Simulation summary

| Crystal | Symmetry | System | Method | Remark | net magnetization [μ_B/atom] |
|---|---|---|---|---|---|
| CrTaNbN3 | P3m1 | - | PBEsol | - | 0.33 |
| RaCr2Bi2 | I4/mmm | P = 0.5 GPa | TM | - | 0.00 |
| Pd9Ni2S | P4/mmm | - | HSE06 | doubtful | 0.45 |
| rhombohedral divanadium trioxide | - | - | r2SCAN+rVV10 | - | 0.80 |